Crystal & Space group & Method & Result \\
\hline
K2NaBAs2 & C2/m & r2SCAN+rVV10 & energy above hull 29 meV/atom; cohesive energy 3.04 eV/atom; density 2.54 g/cm³ \\
Nb3W2Mo3 & Immm & r2SCAN & bulk modulus 246 GPa \\